Simulation summary

Na2ScSbS4 in Imma was studied in r²SCAN, where its E$_{form}$ equals -1.4 eV atom⁻¹. CuMn$_{2}$GeS$_{4}$ in I$\bar{4}$2m was studied in r²SCAN, where its principal component of the electric field gradient at the sulfur site equals 9.49 ×10²¹ V/m², its quadrupole asymmetry parameter for sulfur equals 0.19, its S NQCC (absolute value) equals 15.9 MHz and its S NQR frequency ν$_{NQR}$ (highest line) equals 8.01 MHz. Within r2SCAN+rVV10, Sr$_{4}$SbAs$_{2}$ in I$\bar{4}$2d is found to have a mean atomic volume of 32 Å³/atom. Within r2SCAN+rVV10, C$_{12}$H$_{12}$N$_{2}$S$_{2}$ in P2$_{1}$ is found to have an elastic stiffness constant C$_{46}$ of -0.6 GPa. Within r²SCAN, Ag$_{2}$Zn$_{2}$Al$_{3}$ in C2/m is found to have an Ag 4d partial density of states at the Fermi level per eV per Ag atom of 0.048, a Zn 3d partial density of states at the Fermi level per eV per Zn atom of 0.009 and an Al 3p partial density of states at the Fermi level per eV per Al atom of 0.27. V$_{3}$MoRu$_{2}$ in Cmmm was studied in r²SCAN, where its elastic stiffness constant C$_{44}$ equals 102 GPa, its elastic stiffness constant C$_{55}$ equals 103 GPa and its elastic stiffness constant C$_{66}$ equals 144 GPa. Within r²SCAN, BaSiTeO6 in P312 is found to have a band gap pressure coefficient of 46.1 meV/GPa, a theoretical ∂E$_{g}$/∂(ln V) of -5.09 eV, a theoretical rate of change of the minimum vertical gap with the natural logarithm of volume of -5.87 eV and a modulus of hydrostatic compression of 110 GPa. Ho$_{3}$Pd$_{2}$Ga$_{9}$ in Immm was studied in r²SCAN, where its imaginary part of the interband dielectric function at 3 eV equals 18 and its imaginary part of the interband dielectric function at 5 eV equals 8.3. Ti$_{2}$RuZn in P4/mmm was studied in r²SCAN (remark: metallic, and in good metals electrons carry most of the heat), where its electron thermal conductivity k$_{e}$ at room temperature (WF law) equals 31 W/mK, its bulk modulus divided by modulus of rigidity equals 1.96, its longitudinal sound velocity v$_{L}$ equals 6.20 km s⁻¹, its v$_{t}$ equals 3.42 km s⁻¹, its average acoustic velocity equals 3.81 km s⁻¹, its characteristic Debye temperature Θ equals 461 K and its κ$_{L}$,min equals 1.2 W/mK. Ra$_{2}$YbTaO$_{6}$ in Fm$\bar{3}$m was studied in r²SCAN, where its NN Ta–O separation equals 2.01 Å, its NN Yb–O separation equals 2.24 Å and its NN Ra–O separation equals 3.00 Å. Within r²SCAN, TaNb$_{4}$W$_{4}$ in I4/mmm (remark: metallic, and in good metals electrons carry most of the heat) is found to have a bulk modulus divided by modulus of rigidity of 3.28, a longitudinal sound velocity v$_{L}$ of 4.83 km s⁻¹, a v$_{t}$ of 2.25 km s⁻¹, an average acoustic velocity of 2.53 km s⁻¹, a characteristic Debye temperature Θ of 294 K and a κ$_{L}$,min of 0.79 W/mK. Y$_{6}$NiSe$_{3}$S$_{2}$ in C2/m was studied in r²SCAN, where its electron occupation of the 4d subshell per yttrium atom equals 2.1, its electron occupation of the 3d subshell per nickel atom equals 8.8, its band center ε_3d − E$_{F}$ of occupied Ni states equals -2.13 eV, its electron occupation of the 4p subshell per selenium atom equals 4.7, its band center ε_4p − E$_{F}$ of occupied Se states equals -4.62 eV and its electron occupation of the 3p subshell per sulfur atom equals 4.7. Within r²SCAN, NaLi$_{3}$BaB$_{6}$O$_{12}$ in R$\bar{3}$ is found to have an electron effective mass m$_{n}$* (density of states) of 0.64 mₑ, an effective DOS N$_{c}$ (T = 300 K) of 1.3e+19 cm^-3, an energy offset of the second conduction band from the first of 0.84 eV, an effective mass (holes) of 6.8 mₑ, an effective hole mass for density of states calculations of 8.0 mₑ and a N$_{v}$ at room temperature of 5.7e+20 cm^-3. Within r²SCAN, SrCaSi in P4/nmm is found to have a NN Ca–Si separation of 3.03 Å and a NN Sr–Si separation of 3.14 Å. Sc6PoO12 in R-3 was studied in r²SCAN, where its energy separation between the two highest valence bands equals 0.11 eV. InAlSn in F-43m was studied in r²SCAN, where its electronic density of states at the Fermi level N(E$_{F}$) equals 0.21 per eV per atom.